Mg4PdAu2 (R-3m) | DFT (r2SCAN) | calculated energy gap: 0.00 eV
WAlO4 (P-421m) | N12 (remark: doubtful: it includes the strain energy of another functional's geometry) | energy relative to the ordered Cmmm structure: 98.72 meV/atom
TiMo4In (F-43m) | DFT (r2SCAN) | electronic density of states near the Fermi level (within about 0.2 eV): 0.816 states/eV per atom | Hill-averaged shear modulus GH: 71.14 GPa | Hill-averaged Young's modulus: 189.9 GPa | elastic stiffness c11: 262.4 GPa | elastic stiffness c12: 155.6 GPa | elastic stiffness c44: 86.19 GPa
MnIn12 (Im-3), at 3 gigapascals | DFT (PBEsol) | atomic volume: 22.7 Å3/atom
Sn3As4 (P-43m), at 2 gigapascals | hybrid DFT (HSE06) | calculated energy gap: 1.07 eV
Nb3Cr2 (P4/mmm) | DFT (r2SCAN) | formation enthalpy: 0.16 eV atom⁻¹
Rh7Au (Fm-3m) | DFT (LDA) | formation enthalpy: 0.13 eV atom⁻¹
AsS2 (C2/m) | vdW-DF-C09 | directionally averaged hole effective mass (harmonic mean): 0.378 m₀